Q: What does HSE06 give for SnWO5 [Pm] (-0.8% biaxial strain in the (001) plane)?
A: The calculated electronic band gap is 1.89 eV.

Task: estimate the r²SCAN result for Hf2TiNb2N5 [Immm] (+2.25% biaxial strain in the (010) plane).
Answer: mean density of states in a window of roughly ±0.2 eV centred on EF 0.426 states/eV per atom

Q: What does r²SCAN give for SnGeSi2O8 [Cmm2, no. 35]?
A: The a-axis length is 6.123 Å, the lattice constant b is 6.266 Å, the length of lattice vector c is 5.755 Å, the mass per unit volume is 5.647 g/cm^3, the average distance from each atom to its closest neighbor is 1.814 Å and the minimum first-shell distance around O is 1.767 Å.

Q: What does PBEsol+D3(BJ) give for SnNa4O3 [Cc, no. 9] (under biaxial strain of -0.8% in the (100) plane)?
A: The conduction-band effective mass is 1.48 m_0.